Simulation summary

Task: estimate the r²SCAN+D4 result for trigonal SrCuO₆I (P312, no. 149).
Answer: magnetization M 0.2 μ_B/atom

Q: What does optB88-vdW give for the (110) surface of HfNbMn2 (Fm-3m) (4.3 Å film)?
A: The magnetization M is 0.7 μ_B/atom.

Q: What does r²SCAN+rVV10 give for the (11-20) surface of MnPbTeO6 (P312) (5.1 Å film) (remark: not the ground state)?
A: The magnetization M is 0.3 μ_B/atom.

Q: What does DFT-PBEsol give for tetragonal Zr₃Fe(110) (P4/mmm, no. 123) (9.0 Å thick film) (remark: doubtful)?
A: The magnetization M is 0.0 μ_B/atom.

Q: What does r²SCAN-L give for tetragonal Zr₂FePd (P4/mmm, no. 123)?
A: The magnetization M is 0.2 μ_B/atom.

Q: What does hybrid DFT (HSE06) give for CoNiCu4 (P3m1)?
A: The magnetization M is 0.5 μ_B/atom.

Q: What does vdW-DF-cx give for L21 Co₂MnGa(110) (6.0 Å thick film)?
A: The magnetization M is 1.1 μ_B/atom.

Q: What does DFT-PBEsol give for orthorhombic TiNiP(001) (Pnma, no. 62) (6.9 Å thick film)?
A: The magnetization M is 0.1 μ_B/atom.